| Compound | Space group | System | Functional | Remark | Result |
|---|---|---|---|---|---|
| Q³ α-cristobalite SiO2(101) surface (4.9 SiOH nm⁻²) | - | band of the O-H stretch of OH bonded to Hf (the 3rd highest in wavenumber of 3 such; one mode per cell) at the reacting site before the step Hf-O-H* + Hf(NMe2)4 → Hf-O-Hf(NMe2)3* + HNMe2 (earlier: HfCl4 binds at O-H and loses Cl as HCl, then H2O replaces the grafted group's Cl with OH, releasing HCl (three times)), in-plane cell area of 1.6 nm² | r2SCAN+rVV10 | such values missed their lab check in r2SCAN+rVV10 | band position (harmonic approximation) 3807 cm-1; fundamental frequency in the Morse oscillator model 3623 cm-1; harmonic wavenumber with deuterium substituted for hydrogen 2771 cm-1 |
| inward diffusion of F at the Al-terminated NiAl(100) surface | - | the most weakly bound atom of an adsorbed layer of 4.5 F atoms/nm² (3 per cell), with the others left on the surface, from its most stable site up to 2.15 Å deep to that 2.15 to 4.3 Å deep | BEEF-vdW + harmonic transition-state theory on rescaled rev-vdW-DF2 geometries and vibrations | not checked against measurements; metastable, as a structure with another adatom moved lies lower | log₁₀ rate constant (s⁻¹) at 200 °C 1.8; log₁₀ rate constant (s⁻¹) at 300 °C 3.7; log₁₀ rate constant (s⁻¹) at 400 °C 5.0 |
| beta-Ga2O3 | - | defect pair of hydrogen in an interstitial position and lithium at the gallium position, 4-coordinate Ga site, mean Ga–O bond length 1.84 Å, spin-only moments 1 μB (charge +2) and 2 μB (charge +1) | r²SCAN | the same atoms are lower as another defect; one charge would lose its carrier to a band; this method missed its lab check | (+/2+) thermodynamic transition level above the valence band edge -0.50 eV; (+/2+) thermodynamic transition level below the conduction band edge 3.53 eV |
| amorphous ternary oxide containing gallium and zinc in a mole ratio of 1 to 1 | - | Zn atom (bonded to 4 O; 3.70 Å from the defect) at an O vacancy with one H 2.8 Å away (charge -1; as H on metal; the missing O was bonded to 2 Ga and 1 Zn; the metals nearest to the vacant site are Ga at 1.5 Å, Zn at 1.9 Å, Ga at 2.1 Å, Zn at 3.3 Å and Ga at 3.4 Å) | LAK on r2SCAN geometries | such values missed their lab check; a learned potential made the glass; metals trap two of the electrons | zinc-67 quadrupolar coupling C_Q 24.3 MHz |
| V2N | P-31m | silicon hopping between interstitial positions | optB86b-vdW on r2SCAN geometries | not checked against measurements | activation energy for migration within the (001) plane 1.94 eV; migration barrier in all three dimensions 2.66 eV; dissolution energy of Si at the rate-limiting saddle point (reference: bulk silicon) 5.90 eV |
| amorphous 4:1:1 indium-gallium-zinc oxide | - | O atom (neighbours Ga at 1.86 Å (which has 4 O), In at 2.06 Å (6 O), In at 2.17 Å (6 O); 3.73 Å from the defect) at an O vacancy with one H 4.1 Å away (charge -1; as H on metal; the missing O was bonded to 3 In and 1 Ga; the metals nearest to the vacant site are In at 1.6 Å, In at 1.7 Å, In at 2.5 Å, In at 3.3 Å and In at 3.4 Å) | HSE06 ΔSCF on r2SCAN geometries | not checked against measurements; a learned potential made the glass; it may ionize in a larger cell; metals trap two of the electrons, and in HSE06 such forms are almost never as stable as charge +1; without the cell's charged background, about 0.2 eV higher per unit of positive charge | O 1s core-level shift (CLS) from the mean O binding energy in the pristine film -0.43 eV |
| vitreous GeS2 | - | one N2 molecule, at one cell's bottleneck, in a ring of 9 Ge and 9 S atoms, centred 2.42 Å from the nearest atom of the undisturbed glass, closest contact N to S 3.11 Å | r2SCAN+rVV10 | a learned potential made the glass; the energy may include a settling of the glass | hop distance over the barrier 8.1 Å; greatest start-to-end displacement of an atom of the glass matrix in the activated hop 0.2 Å; ΔE‡ for that one hop from the shallower to the deeper site (coarser settings) 0.47 eV; diffusion barrier of that individual hop from its more stable site, with coarser settings 0.56 eV |
| hydroxylated monoclinic HfO2(-111), with 2.3 terminal OH and 2.3 bridging OH per nm² | - | O atom (bonded to C, and to Hf of the surface; one of 3 alike) of intact adsorbed dicobalt hexacarbonyl tert-butylacetylene, coverage 0.76 per nm² | r2SCAN ΔSCF on r2SCAN+rVV10 geometries | its lab check passed, but had no case like this | O 1s CLS in the initial-state approximation, relative to the substrate peak 3.52 eV |
| ZnInGaO4 | R3m | rhenium at the indium position, ordered host, defect charge +1, spin moment 3 μ_B per defect, carrier scattering of phonons omitted, defect density 1E20/cm³, direction-averaged | r2SCAN + T-matrix and Boltzmann transport | this method missed its lab check on dopants that give free carriers; the defect's scattering is probably a little low; leaves out scattering by the defect's spin or reorientation; the real, disordered material conducts heat much less well | lattice contribution to thermal conductivity at 300 K including boundary scattering with L_b = 20 nm 5.46 W/mK; lattice contribution to thermal conductivity at 300 K including boundary scattering with L_b = 100 nm 9.61 W/mK; lattice contribution to thermal conductivity at 300 K including boundary scattering with L_b = 1000 nm 16.0 W/mK |
| rocksalt MgO | - | palladium at the magnesium position, neutral charge state, spin moment 2 μ_B, defect density 1×10²⁰ cm⁻³ | PBEsol (partly with r2SCAN force constants) + T-matrix and Boltzmann transport | the same calculation in r2SCAN missed its lab check; leaves out scattering by the defect's spin or reorientation | mean inverse phonon lifetime at 2 THz from the defect mass difference alone 1.8 ns⁻¹; mean inverse phonon lifetime at 3 THz from the defect mass difference alone 20 ns⁻¹; mean inverse phonon lifetime at 4 THz from the defect mass difference alone 260 ns⁻¹; mean inverse phonon lifetime at 6 THz from the defect mass difference alone 74 ns⁻¹; mean inverse phonon lifetime at 8 THz from the defect mass difference alone 27 ns⁻¹; mean inverse phonon lifetime at 12 THz from the defect mass difference alone 19 ns⁻¹ |
| Si(100)-(2×1), with one H on each dimer atom | - | Mo atom (bonded to O and 4 Cl) of intact adsorbed MoOCl4, coverage 0.85 per nm² | r2SCAN ΔSCF on r2SCAN+rVV10 geometries | its lab check passed, but had no case like this; partly dissociated, with a bond stretched by over 18%; its calibration, in a metal, may not carry over; at best metastable, as a reacted form is lower; a bond of the surface opens; less sure, as electrons probably drifted into a level that the hole pulls down; about the mean of a spin-split line; functionals disagree widely; less sure for a transition metal in a compound | E_B(Mo 3d5/2) (adsorbate-free surface E_vac = 0, calibrated to one experimental line) 235.16 eV |
| HfSiO4 | I41/amd | bismuth at the hafnium position, spin-polarized, total moment 1 μB at charge state 0 and 0 μB at charge state -1 | HISS | such barriers missed their lab check, and real ones can be far lower | ΔE_b for hole capture, q = -1 (classical, from potential energy curves along the configuration coordinate) 0.73 eV; Marcus barrier for valence-band hole capture by the -1 charge state 0.52 eV |
| GaAlSb2 | P-4m2 | Pt on Ga's site, an ordered alloy | G₀W₀@r2SCAN + r2SCAN+rVV10 relaxation energies | spin-orbit coupling matters here, and is left out; less sure for a partly filled d or f shell; a charge may not be stable; not converged with the cell's size; not checked against measurements | (2−/−) thermodynamic transition level above the valence band edge 1.00 eV |
| Ti2AlN | P63/mmc | vacancy-assisted iridium migration, substitutional on the Al site, paired with V_Al | RPBE on r2SCAN geometries | the same calculation in r2SCAN missed its lab check; diffusion in real samples may be far faster | activation energy for diffusion including the vacancy formation energy relative to bulk aluminum 3.73 eV |
| wurtzite GaN | P63mc | platinum at the gallium position, charge +1, spin 1, about Cs symmetry, nucleus: Ga with 4 N at 1.94 to 1.95 Å, 3.28 Å from the atom with the most spin, mean of 2 alike | HSE | the ground state is unsure; rough, as it's sensitive to the k-mesh; the isotropic part lacks core polarization | Fermi contact term for ⁶⁹Ga -10.7 MHz; axial hyperfine coupling constant b of ⁶⁹Ga (with A∥ = a + 2b) 1.15 MHz |
| pre-reactive complex of HN(CH3)2 and Pt(acac)2 on the gas-phase protolysis path eliminating acacH to give Pt(N(CH3)2)(acac) | - | singlet; Hacac: acetylacetone (enol), acac: acetylacetonate | PBE0-D3(BJ)//ωB97X-D3(BJ) | not checked against measurements | H_rel (298 K, separated reactants as zero) -32.8 kJ/mol |
| h-BN | P63/mmc | defect pair of carbon at the boron position and aluminum at the boron position, at the measured lattice, charge -1, atom: N with 1 C at 1.31 Å, 1 B at 1.46 Å and 1 Al at 1.87 Å, 1.3 Å from the defect | HSE06 ΔSCF on r2SCAN geometries | such values missed their lab check | N 1s XPS chemical shift relative to the defect-free host -0.70 eV |
| 4H-SiC | P63mc | interstitial Ta, 4H polytype, charge +2, spin 1/2, about Cs symmetry | DD-PBE0 on HSE06 geometries | - | combined contribution of all carbon atoms to the net spin magnetisation 0.40 electrons; combined contribution of all silicon atoms to the net spin magnetisation 0.23 electrons; combined contribution of all tantalum atoms to the net spin magnetisation 0.37 electrons |
| gaseous Si2Cl6 | - | name: hexachlorodisilane (HCDS) | binary-encounter-Bethe (BEB) theory on G0W0 levels//ωB97X-D3(BJ) | not checked against measurements | total ionisation cross section σ_ion for 100 eV electrons 23.9 Å²; total ionisation cross section σ_ion for 200 eV electrons 18.3 Å²; total ionisation cross section σ_ion for 500 eV electrons 10.4 Å²; total ionisation cross section σ_ion for 1000 eV electrons 6.21 Å² |
| amorphous In-Ga oxide (In:Ga = 1:2) | - | Ga atom (neighbours O at 1.84, 1.86 and 1.88 Å; H at 1.59 Å; nearest metal Ga at 2.97 Å; 1.59 Å from the defect) at an O vacancy holding one H (charge +1; as H on metal; the missing O was bonded to 3 Ga; nearest metals Ga at 1.9 Å, Ga at 1.9 Å, Ga at 2.6 Å, In at 3.2 Å and Ga at 3.3 Å) | HSE06 ΔSCF on r2SCAN geometries | not checked against measurements; a learned potential made the glass; without the cell's charged background, about 0.2 eV higher per unit of positive charge | Ga 2p core-level shift (CLS) from the mean Ga binding energy in the pristine film -0.13 eV |
| alpha-Al2O3 | R-3c | defect pair of yttrium at the aluminum position and carbon at the oxygen position, charge -1, spin 1/2, about C1 symmetry, nucleus: Al with 5 O at 1.88 to 2.07 Å and 1 C at 1.89 Å, 1.89 Å from the atom with the most spin | r2SCAN on HSE06 geometries | - | aluminum-27 nuclear quadrupole coupling eQV_zz/h -16.4 MHz; atomic spin population (Voronoi partitioning) 0.006 electrons |
| a C dangling bond (backed by three Si, a C adatom over a second-layer C) with B in place of the C near the interface of SiO2 on the polar faces of 4H-SiC | - | 0.4 Å into the amorphous SiO2 from interface 1, the Si face, (0001), of 4H-SiC against SiO2 | HSE | one site in one model; this method missed its lab check | Fermi-contact term A_iso for Si-29, atom of highest spin density, q = +1 -66.5 MHz |
| amorphous In-Ga-Zn oxide (In:Ga:Zn = 2:1:2) | - | metal with a share of the trapped electrons at an O vacancy holding one H (charge -1; with two electrons trapped on metals) | HSE06 ΔSCF on r2SCAN geometries | not checked against measurements; a learned potential made the glass; most sites may ionize in a larger cell; some sites aren't minima in HSE06; some sites include a lasting rearrangement of the glass; most sites are probably less stable than at charge +1 | 1σ spread of the Ga 2p core-level binding-energy shift over 8 sites where that atom is Ga 0.15 eV; 1σ spread of the In 3d core-level binding-energy shift over 28 sites where that atom is In 0.25 eV |
| vacuum-separated Hf0.5Zr0.5O2 (101) slab containing 6 cation planes and constructed from the tetragonal structure (space group P42/nmc) | - | indexed on a 3.6 × 3.6 × 5.2 Å cell, Hf and Zr in alternate planes, with 2 H2O taken up on each face, doped with 1 Si for Hf per 45 Å² cell, dopants in the middle layers | r2SCAN on r2SCAN+rVV10 geometries | not checked against measurements | ΔE_sol (reactant α-cristobalite, product m-HfO2) 0.985 eV per Si |